tetragonal ordered Zr$_{0.75}$Ti$_{0.25}$O$_{2}$ (I$\bar{4}$2m), +1.6% biaxial strain in the (001) plane, other dimensions held by revM06 => theoretical minimum direct energy gap 7.263 eV
tetragonal ordered Si$_{0.5}$Ge$_{0.5}$ (I$\bar{4}$) by DFT-PBEsol => theoretical minimum direct energy gap 1.153 eV
hexagonal tin zinc sulfide (SnZnS$_{2}$) (P6$_{3}$mc) by GW (G₀W₀@r²SCAN) => theoretical minimum direct energy gap 2.180 eV
triclinic C$_{20}$H$_{8}$Br$_{2}$Mn$_{2}$O$_{8}$S$_{2}$ (P$\bar{1}$) by DD-RSH-CAM+SOC => theoretical minimum direct energy gap 4.775 eV
rhombohedral strontium palladium bromide (SrPdBr$_{6}$) (R$\bar{3}$), -1% uniaxial strain along [1-100] by DD-r²SCANH => theoretical minimum direct energy gap 2.126 eV
tetragonal strontium copper oxide (SrCu$_{2}$O$_{2}$) (I4$_{1}$/amd) by DFT-HSE06 => theoretical minimum direct energy gap 3.280 eV [experiment: band gap = 3.3 eV (tetragonal, direct)]
rhombohedral thallium indium fluoride (TlInF$_{6}$) (R$\bar{3}$) by RS-DDH => theoretical minimum direct energy gap 6.480 eV
orthorhombic ordered In$_{0.2}$Ga$_{0.8}$Sb (Imm2) by evGW0@r²SCAN => theoretical minimum direct energy gap 0.811 eV
orpiment (arsenious sulfide), -1.2% uniaxial strain along [001] by HSE06+D3(BJ) => theoretical minimum direct energy gap 3.005 eV [experiment: unstrained As2S3 (phase not stated): smallest direct gap = 2.9 eV (single crystal, optical absorption and reflectivity)]
tetragonal lithium cadmium indium selenide (LiCd$_{2}$InSe$_{4}$) (I$\bar{4}$2m), +1.5% biaxial strain in the (001) plane by DFT-r2SCAN => theoretical minimum direct energy gap 1.589 eV
BaSr2AlO4F (I4/mcm), -0.8% biaxial strain in the (110) plane by DFT-HSE06 => theoretical minimum direct energy gap 6.210 eV, hole effective mass (harmonic mean over directions) 1.768 mₑ, elastic strain energy 1.219 meV atom⁻¹, average in-plane stress (tensile positive) -1.668 GPa
tetragonal ZnSc$_{2}$GeN$_{4}$ (I$\bar{4}$2m), on the lattice of ZnIn2GeN4 by DFT-HSE06 => theoretical minimum direct energy gap 3.840 eV